Calculated properties

When NiCoFe₆B₈ (C2) is calculated with PBEsol, the electronic density of states near the Fermi level (within about 0.4 eV) is 0.599 states/eV per atom, the near-E_F spin polarization is -45.47 %, the largest atomic spin magnetic moment is 1.359 μB and the alloy formation enthalpy from the Imm2 parent compounds Fe₃NiB₄ and Fe₃CoB₄ is -3.594 meV/atom.
We ran PBEsol on a N substitutional on C (N_C) (site 1 of 2) in Si₇C₄Ge₃ (Imm2) (x_N = 12.5%) and found that its electronic density of states near the Fermi level (within about 0.4 eV) is 0.145 states/eV per atom.
We ran PBEsol on a neutral missing C atom (v_C) in Ge₇C (P3m1) (simulation box of 32 atoms) and found that its electronic density of states near the Fermi level (within about 0.4 eV) is 0.199 states/eV per atom.
When NbBiTe₄ (Pmn2₁) is calculated with PBE, the electronic density of states near the Fermi level (within about 0.4 eV) is 0.452 states/eV per atom.
We ran r2SCAN on ZnNiCaP₂ (I4̄m2) and found that its electronic density of states near the Fermi level (within about 0.4 eV) is 0.400 states/eV per atom.
When Ta substituting for Hf (site 1 of 2) in Hf3C2N (C2/m) (1 in 15) is calculated with PBE, the electronic density of states near the Fermi level (within about 0.4 eV) is 0.202 states/eV per atom.
When neutral Pt on the Zr site (Pt_Zr) in PtZrSi₂ (Pmc2₁) (simulation box of 32 atoms) is calculated with PBEsol, the electronic density of states near the Fermi level (within about 0.4 eV) is 0.424 states/eV per atom.
We ran PBE on Sc substituting for Ta in TaRe (Cmmm) (1 in 16) and found that its electronic density of states near the Fermi level (within about 0.4 eV) is 0.495 states/eV per atom.
When TiPBr (Pmmn) is calculated with PBE+D3(BJ) (remark: doubtful: the average over energy may be far from the value at the Fermi level itself, and can even change the other way), the electronic density of states near the Fermi level (within about 0.4 eV) is 0.263 states/eV per atom.
We ran r2SCAN on Sc₃La (Pm3̄m) and found that its electronic density of states near the Fermi level (within about 0.4 eV) is 1.652 states/eV per atom and its enthalpy of mixing ΔH_mix with respect to pure Fm3̄m lanthanum and Fm3̄m scandium is 51.37 meV/atom.
We ran WC on neutral H at an interstitial site (Hᵢ) in NbVCN (P3m1) (biaxially strained by -1.5% in the (0001) plane, cell of 36 atoms) and found that its electronic density of states near the Fermi level (within about 0.4 eV) is 0.443 states/eV per atom.
We ran LDA on a Bi substitutional on Sn (Bi_Sn) in SnCdZr₄C₂ (P6̄m2) (1 out of 4) and found that its electronic density of states near the Fermi level (within about 0.4 eV) is 0.488 states/eV per atom.
We ran PBEsol on C49 HfSi₂ and found that its electronic density of states near the Fermi level (within about 0.4 eV) is 0.276 states/eV per atom.
When In substituting for Sn in Ca2SnGe (Amm2) (12.5% In) is calculated with PBEsol+D3, the electronic density of states near the Fermi level (within about 0.4 eV) is 0.431 states/eV per atom.
When Pb₃CGe₂ (F222) is calculated with PBEsol, the electronic density of states near the Fermi level (within about 0.4 eV) is 0.278 states/eV per atom.
When a neutral missing Mo atom (v_Mo) in NbMoS₄ (P6̄m2) (biaxially strained by -1.2% in the (0001) plane, cell of 24 atoms) is calculated with GFN1-xTB (tight binding), the electronic density of states near the Fermi level (within about 0.4 eV) is 0.804 states/eV per atom.
We ran PBE+D3(BJ) on an Ag substitutional on Cu (Ag_Cu) in Al₂Cu (I4/mmm) (1 out of 9) and found that its electronic density of states near the Fermi level (within about 0.4 eV) is 0.352 states/eV per atom.
When a Re substitutional on W (Re_W) (site 1 of 2) in MoW₄Si₁₀ (Fmmm) (1 out of 12) is calculated with r2SCAN, the electronic density of states near the Fermi level (within about 0.4 eV) is 0.106 states/eV per atom.
When a N substitutional on C (N_C) (site 2 of 3) in Ti₈C₅ (R3̄m) (1 out of 10) is calculated with PBEsol, the electronic density of states near the Fermi level (within about 0.4 eV) is 0.485 states/eV per atom.
We ran r2SCAN on a neutral missing Ti atom (v_Ti) in Al₃Ti (C2/m) (simulation box of 24 atoms) and found that its electronic density of states near the Fermi level (within about 0.4 eV) is 0.578 states/eV per atom.
We ran r2SCAN on B substituting for Si (next to 1 C) in SnCSi6 (P-42m) (1 in 24) and found that its electronic density of states near the Fermi level (within about 0.4 eV) is 0.185 states/eV per atom.
We ran r2SCAN on cubic TiH₂ and found that its electronic density of states near the Fermi level (within about 0.4 eV) is 0.439 states/eV per atom.
We ran r2SCAN on a neutral missing Nb atom (v_Nb) (site 2 of 2) in Nb₃TaO₈ (Cmmm) (simulation box of 24 atoms) and found that its electronic density of states near the Fermi level (within about 0.4 eV) is 0.215 states/eV per atom.
When a Sb substitutional on Si (Sb_Si) (next to 3 Ge, 2 Si and 5 Ti) in Ti₄Ge₃Si₅ (C2) (x_Sb = 6.67%) is calculated with PBEsol, the electronic density of states near the Fermi level (within about 0.4 eV) is 0.347 states/eV per atom.